First-principles data

Within PBE0-D3(BJ)//ωB97X-D3(BJ), the gas-phase dissociative electron attachment e⁻ + AlHMe → AlH⁻ + CH3 (remark: not checked against measurements) is found to have a thermodynamic threshold (T = 0 K) of 1.74 eV.